Ba8SrCa3N4Bi4 (I4/mmm, #139) by GAM => energy of mixing from Ba2SrNBi and Ba2CaNBi in the P4/mmm structure 0.880 meV/atom